Cu₂Al₃ [No. 164], V_Cu defect by RPBE (remark: the same calculation in r2SCAN missed its lab check on diffusion in compounds) -> effective formation energy (stoichiometric crystal at 300 °C) 0.17 eV
Al adatom on Al/Y-terminated C15 Al2Y(111), ideal surface with the energetically preferred termination by RPBE (remark: not checked against measurements; uses lower magnetic states in which it wasn't relaxed; this ideal face wouldn't be stable in equilibrium) -> effective formation energy (against the bulk, stoichiometric crystal at 300 °C) 0.96 eV
single tantalum atom adsorbed on the Si/Ta-terminated (110) face of Ta₂Si in the CuAl₂ structure, ideal surface with the energetically preferred termination by RPBE (remark: not checked against measurements; its lowest form is Ta on Si's site plus Si adatom; this ideal face wouldn't be stable in equilibrium) -> effective formation energy (against the bulk, stoichiometric crystal at 300 °C) 1.40 eV
Cu adatom on the terminating Al layer of the C2/m CuAl(111̄) slab, lowest-energy surface rearrangement found without enlarging the surface cell, lattice angle β = 125° by r²SCAN (remark: not checked against measurements; its lowest form is Cu on Al's site plus Al adatom; a lower form of the defect may exist; this form of the face wouldn't be stable in equilibrium) -> effective formation energy (against the bulk, stoichiometric crystal at 300 °C) 0.51 eV
Al₃Lu [No. 221], paired Al and Lu vacancies by GGA-PBEsol (remark: the same calculation in r2SCAN missed its lab check on diffusion in compounds) -> effective formation energy (stoichiometric crystal at 300 °C) 2.71 eV
YSi [Cmcm], Y-Si divacancy by GGA-PBEsol (remark: the same calculation in r2SCAN missed its lab check on diffusion in compounds) -> effective formation energy (stoichiometric crystal at 300 °C) 3.79 eV
Al2Ti [Cmmm], Al vacancy, with the a axis shorter than b by RPBE (remark: the same calculation in r2SCAN missed its lab check on diffusion in compounds) -> effective formation energy (stoichiometric crystal at 300 °C) 1.58 eV
LaSi₂ [No. 141], complex of one La atom on an Si site and one Si vacancy by RPBE (remark: the same calculation in r2SCAN missed its lab check on diffusion in compounds) -> effective formation energy (stoichiometric crystal at 300 °C) 4.11 eV
CoSi [P213], Co vacancy by RPBE (remark: the same calculation in r2SCAN missed its lab check on diffusion in compounds) -> effective formation energy (stoichiometric crystal at 300 °C) 1.14 eV
HfSi [No. 62], V_Hf defect by GGA-PBEsol (remark: the same calculation in r2SCAN missed its lab check on diffusion in compounds) -> effective formation energy (stoichiometric crystal at 300 °C) 2.34 eV
adatom of titanium on the C49 TiSi₂(001) surface terminated by both silicon and titanium, surface reconstruction not considered by r²SCAN (remark: not checked against measurements; its lowest form is Ti on Si's site plus Si adatom; uses lower magnetic states in which it wasn't relaxed; this ideal face wouldn't be stable in equilibrium) -> effective formation energy (against the bulk, stoichiometric crystal at 300 °C) 1.59 eV
Al3Li [Pm-3m], Al-Li divacancy by r²SCAN (remark: this method missed its lab check on diffusion in compounds; its lowest form is 2 × Li vacancy plus Li on Al's site) -> effective formation energy (stoichiometric crystal at 300 °C) 1.55 eV
the La adatom on La-terminated C15 Al2La(331), ideal cut, lowest-energy termination by r²SCAN (remark: not checked against measurements; its lowest form is La on Al's site plus Al adatom; uses lower magnetic states in which it wasn't relaxed; this ideal face wouldn't be stable in equilibrium) -> effective formation energy (against the bulk, stoichiometric crystal at 300 °C) 0.28 eV
the Ti adatom on Al-terminated D022 Al3Ti(001), ideal cut, lowest-energy termination by r²SCAN (remark: not checked against measurements; its lowest form is Ti on Al's site plus Al adatom; uses lower magnetic states in which it wasn't relaxed) -> effective formation energy (against the bulk, stoichiometric crystal at 300 °C) 1.77 eV
the Zr adatom on Al/Zr-terminated CrB-type ZrAl(001), ideal cut by RPBE (remark: not checked against measurements; its lowest form is Zr on Al's site plus Al adatom; uses lower magnetic states in which it wasn't relaxed; this ideal face wouldn't be stable in equilibrium) -> effective formation energy (against the bulk, stoichiometric crystal at 300 °C) -0.06 eV
the Si vacancy on Si-terminated C49 ZrSi2(021), ideal cut by GGA-PBEsol (remark: not checked against measurements; another, rearranged cut of this plane is lower; this ideal face wouldn't be stable in equilibrium) -> effective formation energy (against the bulk, stoichiometric crystal at 300 °C) 0.51 eV